Calculated properties

When a hafnium-for-uranium substitution in uranium trisilicide (Pm-3m) (doped with 12.5% hafnium) is calculated with hybrid DFT (HSE06), the density of states within about 0.4 eV of the Fermi level is 0.457 states/eV per atom.